First-principles data

At the r2SCAN+rVV10 level, the etch step (*CH2)SiF2(CH3) + HF(g) → *CH3 + SiF3(CH3)(g) (HF breaking the last Si-C back bond) on (101) surface of α-cristobalite SiO2 with a single-silanol density of 4.9 nm⁻² (1.63 nm² cell) shows a computed thin-slab energy gap before the reaction step, taking surface states into account of 6.54 eV and a computed Eg of the thin slab at the TS, surface states included of 6.67 eV. At the HSE06 on r2SCAN geometries level, an In atom (with a share of the trapped electrons; neighbours O at 2.10, 2.25, 2.26 and 2.30 Å; nearest metal In at 2.74 Å; 1.98 Å from the defect) at an O vacancy holding one H (charge -1; as H on metal; the missing O was bonded to 2 In and 1 Ga; nearest metals In at 1.6 Å, In at 2.0 Å, In at 2.9 Å, In at 3.5 Å and Ga at 3.5 Å) in amorphous InGaZnO4 of low density (5.24 g/cm³) (remark: such values missed their lab check, which had only other elements; a learned potential made the glass; metals trap two of the electrons, and in HSE06 such forms are almost never as stable as charge +1) shows a C_Q(¹¹⁵In) of -401 MHz and an EFG asymmetry parameter η of 0.33.